First-principles data

Calculations on VRh3 (111) [Pm-3m] on Pd13Te3 (111) [Fd-3m] with r2SCAN+rVV10 yield a work of separation of 3.34 J m⁻², a smallest cross-interface atomic separation of 2.56 Å and a work function difference (VRh3 minus Pd13Te3) of 0.61 eV.